barium gadolinium neptunium oxide Ba2GdNpO6 [Fm-3m, no. 225] by r2SCAN+U => net magnetization 0.62 T
Tl3Pu2Br8 [C2/m] by r2SCAN+rVV10 => net magnetization 0.27 T, P(E_F) 100 %